Within LDA, La2Cu4GeSb3 [P-4m2, tetragonal] (remark: doubtful) is found to have a density of states within about 0.2 eV of the Fermi level of 0.248 states/eV per atom.